DFT results

crystal	space group	functional	result
PuGa4	Imma	r2SCAN	nearest neighbours (Ga–Ga) 2.60 Å; nearest neighbours (Pu–Ga) 3.03 Å
Cu$_3$Ba$_2$O$_4$F$_2$	I4/mmm	r2SCAN+U	nearest neighbours (Cu–O) 1.92 Å; nearest neighbours (Cu–F) 2.67 Å; nearest neighbours (Ba–O) 2.76 Å
Ni$_5$SbP	P4/mmm	r2SCAN	nearest neighbours (Ni–P) 2.24 Å; nearest neighbours (Ni–Sb) 2.60 Å
TcCdF$_6$	R$\bar{3}$	r2SCAN	nearest neighbours (Tc–F) 1.94 Å; nearest neighbours (Cd–F) 2.23 Å
Ni$_2$Mg$_5$La	Immm	r2SCAN	nearest neighbours (Mg–Ni) 2.63 Å; nearest neighbours (La–Ni) 3.07 Å
Ga$_4$Pt$_2$Sr$_3$	C2/m	r2SCAN	nearest neighbours (Pt–Ga) 2.49 Å; nearest neighbours (Sr–Ga) 3.30 Å; nearest neighbours (Sr–Pt) 3.32 Å
Ce$_5$C$_6$Br$_3$	C2/m	r2SCAN	nearest neighbours (C–C) 1.31 Å; nearest neighbours (Ce–C) 2.37 Å; nearest neighbours (Ce–Br) 3.03 Å
VCr$_2$Te$_6$	C2/m	r2SCAN+rVV10	nearest neighbours (Cr–Te) 2.69 Å; nearest neighbours (V–Te) 2.69 Å
TiCuNaTeSe$_2$	P2$_1$/m	r2SCAN	nearest neighbours (Cu–Se) 2.39 Å; nearest neighbours (Ti–Se) 2.58 Å; nearest neighbours (Cu–Te) 2.59 Å; nearest neighbours (Na–Se) 2.98 Å
CuAs7PS7Br	P21/c	r2SCAN+rVV10	nearest neighbours (P–S) 2.09 Å; nearest neighbours (Cu–P) 2.18 Å; nearest neighbours (As–S) 2.23 Å; nearest neighbours (Cu–Br) 2.49 Å
BaSbTeO$_6$	P312	r2SCAN	nearest neighbours (Sb–O) 2.00 Å; nearest neighbours (Te–O) 2.06 Å; nearest neighbours (Ba–O) 2.73 Å
Zr$_3$HfSi$_2$	Fmm2	r2SCAN	nearest neighbours (Si–Si) 2.63 Å; nearest neighbours (Hf–Si) 2.81 Å; nearest neighbours (Zr–Si) 2.81 Å
Mo$_2$InNaO$_8$	P$\bar{1}$	r2SCAN	nearest neighbours (Mo–O) 1.71 Å; nearest neighbours (In–O) 2.13 Å; nearest neighbours (Na–O) 2.20 Å
Li4CuP6O18	P1	r2SCAN+U	nearest neighbours (P–O) 1.46 Å; nearest neighbours (Li–O) 1.80 Å; nearest neighbours (Cu–O) 1.90 Å
Zn$_{15}$Au$_2$Zr$_2$	R$\bar{3}$m	r2SCAN	nearest neighbours (Zn–Zn) 2.46 Å; nearest neighbours (Au–Zn) 2.63 Å; nearest neighbours (Zr–Au) 2.97 Å
TiRhGa	P63/mmc	r2SCAN	nearest neighbours (Rh–Ga) 2.52 Å; nearest neighbours (Ti–Ti) 2.64 Å
C$_{12}$I$_4$F$_6$	P2$_1$2$_1$2	r2SCAN+rVV10	nearest neighbours (C–F) 1.33 Å; nearest neighbours (C–C) 1.39 Å; nearest neighbours (C–I) 2.07 Å
ZnTl$_2$Cl$_2$F$_2$	C2/m	r2SCAN+rVV10	nearest neighbours (Zn–F) 1.95 Å; nearest neighbours (Zn–Cl) 2.52 Å; nearest neighbours (Tl–F) 2.60 Å
Np$_2$O$_2$BrCl	P4mm	r2SCAN	nearest neighbours (Np–O) 2.35 Å; nearest neighbours (Np–Cl) 3.13 Å; nearest neighbours (Np–Br) 3.21 Å
TiY$_8$	I4/mmm	r2SCAN	nearest neighbours (Y–Y) 3.43 Å; nearest neighbours (Y–Ti) 3.48 Å
LaRh2Al9	I41/amd	r2SCAN	nearest neighbours (Rh–Al) 2.59 Å; nearest neighbours (La–Al) 3.35 Å
RhRuScGe	F$\bar{4}$3m	r2SCAN	nearest neighbours (Ru–Ge) 2.67 Å; nearest neighbours (Sc–Rh) 2.67 Å; nearest neighbours (Sc–Ru) 2.67 Å
Li2CdGeCl6	R3	r2SCAN	nearest neighbours (Li–Cl) 2.48 Å; nearest neighbours (Cd–Cl) 2.60 Å; nearest neighbours (Ge–Cl) 2.66 Å
InRh$_4$Sc$_5$	P4/mmm	r2SCAN	nearest neighbours (Sc–Rh) 2.77 Å; nearest neighbours (Sc–In) 3.13 Å
SnRuZr	P4/nmm	r2SCAN	nearest neighbours (Ru–Sn) 2.75 Å; nearest neighbours (Zr–Ru) 2.78 Å
Ag$_2$Pd$_3$Y$_2$	C2/m	r2SCAN	nearest neighbours (Y–Pd) 2.83 Å; nearest neighbours (Pd–Ag) 2.93 Å
Al$_2$Pt$_2$CoFeHf$_2$	P$\bar{4}$m2	r2SCAN	nearest neighbours (Fe–Al) 2.70 Å; nearest neighbours (Pt–Al) 2.70 Å; nearest neighbours (Hf–Co) 2.71 Å; nearest neighbours (Hf–Fe) 2.71 Å; nearest neighbours (Hf–Pt) 2.71 Å
Cu$_2$Pt$_3$Rh	P4/mmm	r2SCAN	nearest neighbours (Pt–Cu) 2.64 Å; nearest neighbours (Rh–Pt) 2.74 Å
InHf$_3$	I4/mmm	r2SCAN	nearest neighbours (Hf–Hf) 3.05 Å; nearest neighbours (Hf–In) 3.05 Å
TbNiSO$_7$H$_3$	P2$_1$2$_1$2$_1$	r2SCAN+U	nearest neighbours (H–O) 0.96 Å; nearest neighbours (S–O) 1.47 Å; nearest neighbours (Ni–O) 2.01 Å; nearest neighbours (Tb–O) 2.34 Å
PtNbTiHf	P4mm	r2SCAN	nearest neighbours (Ti–Nb) 2.80 Å; nearest neighbours (Ti–Pt) 2.80 Å; nearest neighbours (Hf–Pt) 2.84 Å
Ca3BiMn4O12	Pm	r2SCAN+U	nearest neighbours (Mn–O) 1.90 Å; nearest neighbours (Ca–O) 2.32 Å; nearest neighbours (Bi–O) 2.35 Å